Within r2SCAN+rVV10, the reaction F* + HfCl4 → Cl* + HfFCl3 on amorphous HfO2 with 6.7 F per nm² (1.19 nm² cell) (remark: one patch of a glass that a learned potential made; the slab has a lower form) is found to have a length of the new Cl-Hf bond in the product of 2.35 Å.